Computed values

At the r2SCAN level, Au-197 Mossbauer data on AuScSi (P6$_{3}$mc, No. 186) shows a quadrupole splitting (Au) of 0.85 mm/s, a field gradient Vzz (Au) of 8.04 ×10²¹ V/m² and a field gradient's asymmetry (Au) of 0.00.
According to r2SCAN, Au-197 Mossbauer data on AuAg$_{2}$Ca$_{3}$ (P4/mmm, No. 123) has a quadrupole splitting (Au) of -0.04 mm/s, a field gradient Vzz (Au) of -0.37 ×10²¹ V/m² and a field gradient's asymmetry (Au) of 0.00.
At the r2SCAN level, Au-197 Mossbauer data on Au$_{3}$Sr$_{2}$Ba$_{2}$ (I2$_{1}$3, No. 199) shows a quadrupole splitting (Au) of 2.15 mm/s, a field gradient Vzz (Au) of 17.7 ×10²¹ V/m² and a field gradient's asymmetry (Au) of 0.95.
At the r2SCAN level, Ir-193 Mossbauer data on InTaIr$_{2}$ (P4/mmm, No. 123) shows a quadrupole splitting (Ir) of 1.53 mm/s, a field gradient Vzz (Ir) of 9.91 ×10²¹ V/m² and a field gradient's asymmetry (Ir) of 0.00.
According to r2SCAN, Ir-193 Mossbauer data on IrLa$_{2}$O$_{6}$ (P2$_{1}$/c, No. 14) has a quadrupole splitting (Ir) of -1.20 mm/s, a field gradient Vzz (Ir) of -6.87 ×10²¹ V/m² and a field gradient's asymmetry (Ir) of 0.92.
At the r2SCAN+rVV10 level, Au-197 Mossbauer data on AuCa$_{2}$Sb (P4/mmm, No. 123) shows a quadrupole splitting (Au) of -1.32 mm/s, a field gradient Vzz (Au) of -12.4 ×10²¹ V/m² and a field gradient's asymmetry (Au) of 0.00.
At the r2SCAN level, the 197Au Mössbauer spectrum of Ba3Au2In7 (R-3m) shows a quadrupole splitting (Au) of -1.22 mm/s, a field gradient Vzz (Au) of -11.5 ×10²¹ V/m² and a field gradient's asymmetry (Au) of 0.00.
At the r2SCAN level, Au-197 Mossbauer data on ZnAu$_{2}$MgSr$_{2}$ (Ibam, No. 72) shows a quadrupole splitting (Au) of 0.67 mm/s, a field gradient Vzz (Au) of 6.24 ×10²¹ V/m² and a field gradient's asymmetry (Au) of 0.34.
At the r2SCAN level, Ir-193 Mossbauer data on IrScAs (P-62m, No. 189) shows a quadrupole splitting (Ir) of -1.03 mm/s, a field gradient Vzz (Ir) of -6.49 ×10²¹ V/m² and a field gradient's asymmetry (Ir) of 0.43.
According to r2SCAN, Au-197 Mossbauer data on AlAu$_{2}$Y (P6$_{3}$/mmc, No. 194) has a quadrupole splitting (Au) of 0.44 mm/s, a field gradient Vzz (Au) of 4.11 ×10²¹ V/m² and a field gradient's asymmetry (Au) of 0.00.
According to r2SCAN, the 197Au Mössbauer spectrum of La2IrAu (P21/m) has a quadrupole splitting (Au) of 2.78 mm/s, a field gradient Vzz (Au) of 23.8 ×10²¹ V/m² and a field gradient's asymmetry (Au) of 0.79.
According to r2SCAN, Ir-193 Mossbauer data on IrRh$_{2}$Co$_{2}$Ca$_{2}$B$_{4}$ (Fmmm, No. 69) has a quadrupole splitting (Ir) of 3.54 mm/s, a field gradient Vzz (Ir) of 23.0 ×10²¹ V/m² and a field gradient's asymmetry (Ir) of 0.04.